Simulation summary

crystal; space group; case; method; surface formation energy [J/m²]
strontium nitride iodide (Sr2NI); R-3m, #166; (11-20) slab, 4.0 Å thick layer; PBEsol+D3(BJ); 0.70
orthorhombic MnP; Pnma; (001) surface, 8.8 Å film; DFT-PBE; 1.95